DFT results

Crystal  Case  Method  Remark  Result
GaMe3 adsorbed on fluorinated bixbyite Y2O3(111), with 3.1 bridging F per nm²  molecular adsorption, coverage 0.52 nm⁻²  r2SCAN+rVV10  -  net Bader charge on the adsorbate -0.11 e; vacuum level shift on adsorption 0.17 eV
non-crystalline HfO2 with 6.7 surface OH groups per square nanometer  reaction Hf(NEtMe)4 → HfC12H32N4(H)* (in which the surface's O-H bond parts, with what it took from the surface in brackets; Hf(NEtMe)4 = tetrakis(ethylmethylamido)hafnium) at a full inhibitor layer of butanethiol (bound by BuSH + OH* → C4H9S* + H2O; 3.3 per nm²), surface cell area 1.19 nm²  r2SCAN+rVV10  not checked against measurements; from a constrained structure, not a true saddle; one patch of a glass that a learned potential made; the top may be a constrained point on the way into the layer  transition-state energy (relative to the separated reactants) -0.35 eV; shift of the transition-state energy by the inhibitor (inhibited less uninhibited surface, each at its best site) 1.26 eV
Si in place of one Rh atom 0.5 Å below the Si-terminated MnP-type RhSi(011) surface  axes b < a < c, Si relaxes off the site  rev-vdW-DF2  -  height of Si above the clean surface's top atoms 0.24 Å; displacement of Si from the lattice site 0.95 Å; distance from Si to the nearest Rh 2.40 Å; distance from Si to the nearest Si 2.45 Å; Bader charge of Si 0.24 e; largest displacement of a host atom 0.34 Å
Ga2O3 in the amorphous state  Ga atom (bonded to 4 O at 1.85 to 1.87 Å), undefected host, quenched structure no. 1  r2SCAN meta-GGA  such values missed their lab check; a learned potential made the glass; the sign means little, as η is near 1  quadrupole coupling C_Q of ⁷¹Ga 19.8 MHz; field-gradient asymmetry η 0.92
coherent epitaxial V film on Nb(110)  2 atomic layers thick  r2SCAN+rVV10  -  work function 3.64 eV; shortest distance from the first layer to substrate Nb 2.70 Å; Bader charge per atom of the first layer 0.09 e; magnitude of the top layer's Hirshfeld spin moment per atom 2.33 μB; top layer's d-band centre relative to the Fermi level 0.77 eV
Ru(0001) with a 0.25 ML p(2×2) O overlayer in hcp hollow sites  reaction H2S → SH* + H* (dissociative adsorption), 1.01 nm² supercell  r2SCAN+rVV10  this method missed its lab check on barriers  activation barrier (from the adsorbed state) 0.44 eV; transition-state energy (relative to the separated reactants) -0.97 eV; reverse barrier 0.21 eV
m-ZrO2  pair made of an oxygen monovacancy and hydrogen in an interstitial position, charge -2, spin 1/2, on the O site with 4 Zr at a mean 2.21 Å, about C1 symmetry, nucleus: O with 4 Zr at 2.13 to 2.29 Å, 2.29 Å from the atom with the most spin  HSE06 hybrid DFT  -  isotropic ¹⁷O hyperfine coupling a -3.67 MHz; axial ¹⁷O hyperfine coupling b (A∥ = a + 2b) -3.03 MHz; quadrupole coupling eQVzz/h of ¹⁷O -0.53 MHz; field-gradient asymmetry η 0.68; net spin on the atom (in its Voronoi cell) 0.041 electrons; net p spin on the atom (in its PAW sphere) 0.007 electrons
the gas-phase reaction BHI2 → BHI + I  -  PBE0-D3(BJ)  not checked against measurements  bond dissociation enthalpy at 298 K 340.0 kJ/mol; reaction entropy at 298 K and 1 bar 133 J/(mol K)
amorphous InGaZnO4 quenched at 270 K/ps  In atom (bonded to 6 O; 3.91 Å from the defect) at an O vacancy holding one H (charge -1; as H on metal; the missing O was bonded to 2 In, 1 Ga and 1 Zn; nearest metals Ga at 1.8 Å, Zn at 1.9 Å, In at 2.3 Å, In at 3.5 Å and In at 3.6 Å)  r2SCAN meta-GGA  not checked against measurements; a learned potential made the glass; metals trap two of the electrons, and in HSE06 such forms are almost never as stable as charge +1; includes a lasting rearrangement of the glass; without the cell's charged background, about 0.2 eV higher per unit of positive charge; with the core hole its sign may differ  initial-state In 1s binding-energy shift (relative to its element's mean in the defect-free film) 0.10 eV; initial-state In 1s binding-energy shift (relative to the same atom without the defect) 0.04 eV
interstitial H in amorphous In-Ga oxide (In:Ga = 1:2)  180-atom sample no. 6, Fermi level at the conduction band minimum, against ½H2  HSE06 (relaxed in HSE06)  a learned potential made the glass; the activation energy is too high, to judge by measurements  lowest formation energy plus long-range migration barrier (charge +1) 0.55 eV
reaction NbOBr2(g) → NbBr2(g) + O(g)  -  B2GP-PLYP-D3(BJ)//ωB97X-D3(BJ)  not checked against measurements  bond dissociation energy at 0 K 7.54 eV
polar Pca2₁ Hf0.5Zr0.5O2 containing Mg on 6.25% of cation sites together with compensating O-site vacancies on 3.12% of O sites  (001)-oriented film, ε = +2% (biaxial), one Hf15Zr15Mg2O62 special quasirandom structure, monodomain, x1 along the long cell axis, x3 along P referenced to fluorite  r2SCAN+rVV10  not checked against measurements  elastic constant C11 266 GPa; elastic constant C22 354 GPa; elastic constant C33 361 GPa; elastic constant C23 112 GPa; elastic constant C13 81 GPa; elastic constant C12 82 GPa
near-interfacial V_O defect with one S atom added, a-Al2O3 on a-InGaZnO4  1.5 Å from interface 1 on the amorphous InGaZnO4 side  HISS  one site in one model; the same calculation in HSE06 missed its lab check  transition level above valence band of amorphous InGaZnO4 (+2/0) 2.44 eV
gaseous SiMeF3  -  PBE0-D3(BJ)  -  dipole moment 2.43 D; HOMO energy -10.46 eV; calculated HOMO-LUMO gap 10.09 eV; zero-point energy 121.4 kJ/mol; standard entropy at 298 K 315 J/(mol K); harmonic wavenumber of the strongest infrared band 979 cm-1
a shorted capacitor of wurtzite Al0.67Sc0.33N (0001) on Pt(111) and under Ti-ended TiN(111)  8 cation planes thick, ordered alloy with zigzag chains of the rarer cation, fcc Pt and rock-salt TiN strained to fit the film, abrupt single-domain model, polarized toward the top interface, at the interface that the polarization points toward  r2SCAN+rVV10  not checked against measurements; the top electrode is strained by up to 5.6%  areal density of contacts from the film's Sc to the electrode's Ti 25.3 per nm²; shortest length of contacts from the film's Sc to the electrode's Ti 2.79 Å; mean length of contacts from the film's Sc to the electrode's Ti 3.69 Å; areal density of contacts from the film's Al to the electrode's Ti 21.7 per nm²; shortest length of contacts from the film's Al to the electrode's Ti 2.99 Å; mean length of contacts from the film's Al to the electrode's Ti 3.01 Å
tetragonal (P42/nmc) Hf0.5Zr0.5O2 doped with 6.25 at.% Ge (cation basis)  coherent with the (001) plane of the polar phase at 0% biaxial strain, in its own most stable orientation, one SQS supercell (Hf15Zr15Ge2O64)  r2SCAN+rVV10  the tetragonal cell is distorted, and is tetragonal only on average  density 8.088 g/cm³; effective polar phonon frequency 211 cm-1
Si(111), with one H on each top Si atom, then modified (added H: 3.5 per nm²)  recoil ejection of SiH2 from the surface, kick along the outward normal to the group SiH2 as a whole, which has 2 Si-Si bonds to the surface and whose Si lies 0.94 Å below the highest atom, 1.15 nm² cell at 0 K  r2SCAN molecular dynamics  not checked against measurements  outward kinetic energy left to the SiH2 once it has escaped (estimated after a recoil of 6.554 eV) 0.26 eV; outward kinetic energy left to the SiH2 once it has escaped (estimated after a recoil of 7.259 eV) 1.14 eV
gaseous Ti(N(CH3)2)3Cp  -  PBE0-D3(BJ)  -  Ti-N distance (centre to ligand) 1.913 Å; shortest Ti-C distance (centre to ligand) 2.401 Å; longest Ti-C distance (centre to ligand) 2.427 Å; intrinsic atomic orbital charge on the central Ti 1.30 e; Bader charge on the central Ti 2.04 e
amorphous In-Ga-Zn oxide (In:Ga:Zn = 5:1:6)  O atom (of a hydroxyl; neighbours Zn at 2.10 Å (which has 4 O), In at 2.28 Å (5 O), In at 2.36 Å (6 O); H at 0.998 Å; 1.0 Å from the defect) at interstitial H (charge +1; as a hydroxyl; nearest metals Zn at 2.5 Å, In at 2.6 Å, In at 2.7 Å, In at 3.1 Å and Ga at 3.2 Å), 1 eV broadening, energy scale calibrated to ZnO's measured peak  LAK with a full core hole on r2SCAN geometries  not checked against measurements; a learned potential made the glass  peak cross-section of the O K-edge absorption (1st of 2 peaks) 0.83 Mb; peak cross-section of the O K-edge absorption (2nd of 2 peaks) 1.23 Mb
clean C54-TiSi2(001)  MoO2Cl2 adsorbed on a full inhibitor layer of 3-hexyne (bound by hexyne → C6H9* + H*; 2.6 per nm²), surface cell area 1.57 nm²  transition-state theory on rev-vdW-DF2//r2SCAN+rVV10  not checked against measurements; the slab has a lower form; with estimated vibrations  Arrhenius activation energy of molecular desorption (400 °C) 2.72 eV; log10 of the rate constant of molecular desorption in s⁻¹ (250 °C) -7.0; log10 of the rate constant of molecular desorption in s⁻¹ (400 °C) -1.2; log10 of the rate constant of molecular desorption in s⁻¹ (550 °C) 2.5
gaseous TiF(NH2)⁻  doublet, anion of: amidofluorotitanium  ωB97X-D3(BJ)  -  Ti-F distance 1.854 Å; Ti-N distance 1.950 Å; F-Ti-N angle 144 degrees
scandium-doped AlN, rocksalt phase, doping level 50% of cation sites  stress-free, Al24Sc24N48 SQS supercell, one configuration  r2SCAN+rVV10  this method missed its lab check  energy relative to the wurtzite phase -5.9 meV per formula unit
V_N near the Si3N4/Al0.25Ga0.75N interface on the polar faces of Al0.25Ga0.75N  1.2 Å into the amorphous Si3N4 from interface 1, the metal face, (0001), of Al0.25Ga0.75N against Si3N4, total charge +2, reaction: H in the N vacancy → the vacancy + H on a nearby anion  HISS  one path at one site in one model; the products have a lower arrangement; not checked against measurements  reaction energy (final less initial state) 0.21 eV
the reactant complex of the gas-phase abstraction ScCl3 + SiH3 → ScCl2 + SiH3Cl  doublet  PW6B95-D3(BJ)//ωB97X-D3(BJ)  not checked against measurements  enthalpy at 298 K relative to the separated reactants -52.0 kJ/mol
α-cristobalite SiO2(101) surface with 4.9 single silanol groups per nm²  Zr atom (in C6H20HfN3O3Zr; bonded to 2 O and 3 N) of the adsorbed product of the step Hf-O-H* + Zr(NMe2)4 → Hf-O-Zr(NMe2)3* + HNMe2 (earlier: HfCl4 binds at O-H and loses Cl as HCl, then H2O replaces the grafted group's Cl with OH, releasing HCl (three times)), surface coverage 0.61 nm⁻²  PBEsol ΔSCF on r2SCAN+rVV10 geometries  not checked against measurements; the product may have lower forms; less sure for a transition metal in a compound  core-level Zr 3d5/2 binding-energy shift (relative to Zr bonded to 4 N in gaseous Zr(NMe2)4) 0.68 eV
gas-phase reaction BH2(NMe2) → BH + HNMe2  -  transition-state theory on ωB97M-V//PBE0-D3(BJ)  not checked against measurements; the saddle lies below the separated products; the program warned about an electronic state  log10 of the high-pressure rate constant in s⁻¹ (200 °C) -38.3; log10 of the high-pressure rate constant in s⁻¹ (300 °C) -28.5; log10 of the high-pressure rate constant in s⁻¹ (400 °C) -21.6
SiF3 adsorbed on the Si-terminated (10-11) surface of hexagonal MoSi2  -  optB88-vdW//rev-vdW-DF2  the same calculation in rev-vdW-DF2 missed its lab check  formation energy (against HF(g), SiH4(g) and H2(g)) -4.57 eV
clean (100)-oriented TiN surface  reaction Ru(PhEt)(Et-chd) → Ru(PhEt)* + Et-chd* (Ru(PhEt)(Et-chd) = (1-ethyl-1,4-cyclohexadiene)(ethylbenzene)ruthenium) at a full inhibitor layer of ethanol (bound by EtOH → C2H5O* + ½ H2; 6.7 per nm²), less one molecule per cell,, A = 1.78 nm², P = 10 Pa  transition-state theory on r2SCAN+rVV10  not checked against measurements; from a constrained structure, not a true saddle; its electronic state is in doubt; with estimated vibrations  log10 of the prefactor of the reaction from the adsorbed state in s⁻¹ (250 °C) 13.9; log10 of the rate constant of the reaction from the adsorbed state in s⁻¹ (250 °C) -35.5
gas-phase dissociation Ni(C2Me2)(CO)3 → Ni(C2Me2)(CO)2 + CO  C2Me2: 2-butyne  ωB97M-V//ωB97X-D3(BJ)  not checked against measurements  bond dissociation energy at 0 K 0.33 eV
gaseous InH(NEt2)⁺  singlet, cation of: (diethylamido)hydridoindium  ωB97X-D3(BJ)  -  Hirshfeld charge on the In atom 0.82 e; Hirshfeld charge on the lone H on the central In -0.02 e; Hirshfeld charge on the diethylamido ligand 0.21 e
h-BN  nitrogen monovacancy, at the measured lattice, charge 0, spin 1/2, about Cs symmetry, nucleus: N with 3 B at 1.44 to 1.46 Å, 1.44 Å from the atom with the most spin, mean of 2 alike  r2SCAN on HSE06 geometries  in a test radical the isotropic part was over 25% off the all-electron value  isotropic ¹⁴N hyperfine coupling a 6.13 MHz; axial ¹⁴N hyperfine coupling b (A∥ = a + 2b) 0.89 MHz
anion dissociation (PH2(CF3)⁻ → PH(CF3) + H⁻, gas phase)  -  ωB97M-V//ωB97X-D3(BJ)  not checked against measurements; the ion is at best metastable  dissociation energy at 0 K 2.12 eV